Simulation summary

When a vacancy of O at the 180° domain wall on (110) in tetragonal PbTiO3 (with a and b clamped to SrTiO3, charge +2, defect at (0.5, 0.5, 0) of the non-polar parent's cell, one defect per 91 Å² of wall) is calculated with HSE06 on r2SCAN+rVV10 geometries (remark: not checked against measurements; uncorrected for its images' field, which can attract the wall), the binding energy to the wall (positive if they attract) is 0.297 eV and the size of its energy difference between the two domains is 0.003 eV. When substitutional Sn on the Zn site at the 180° domain wall lying in the (21-30) plane of wurtzite ZnO (an IDB* with a kink every 2½ cells, whose step moves those kinks, charge +2, one defect per 89 Å² of wall) is calculated with r2SCAN+rVV10 (remark: not checked against measurements; uncorrected for its images' field, which can attract the wall), the binding energy to the wall (positive if they attract) is 0.303 eV and the size of its energy difference between the two domains is 0.000 eV. We ran r2SCAN on r2SCAN+rVV10 geometries on a vacant O site at the 180° domain wall lying in the (010) plane of the polar o-phase (Pca2₁) of HfO2 (with the tetragonal pattern kept and the polar layers in register, charge +1, defect at (0.25, 0.25, 0.25) of the non-polar parent's cell, 4-fold O site, one defect per 53 Å² of wall) (remark: not checked against measurements; uncorrected for its images' field, which can attract the wall) and found that its binding energy to the wall (positive if they attract) is 0.468 eV and its size of its energy difference between the two domains is 0.001 eV. We ran PBEsol on r2SCAN+rVV10 geometries on a vacancy of O at the 180° domain wall on (100) in polar orthorhombic (Pca21) ZrO2 (with the tetragonal pattern reversed and the polar layers in register, charge 0, defect at (0.25, 0.25, 0.25) of the non-polar parent's cell, 4-fold O site, one defect per 51 Å² of wall) (remark: not checked against measurements) and found that its binding energy to the wall (positive if they attract) is 0.119 eV and its size of its energy difference between the two domains is 0.004 eV. We ran HSE06 on r2SCAN+rVV10 geometries on substitutional Be on the Ga site at the 180° domain wall lying in the (21-30) plane of wurtzite GaN (an IDB* with a kink every 2½ cells, whose step moves those kinks, charge -1, one defect per 87 Å² of wall) (remark: not checked against measurements; uncorrected for its images' field, which can attract the wall) and found that its binding energy to the wall (positive if they attract) is 0.148 eV and its size of its energy difference between the two domains is 0.000 eV.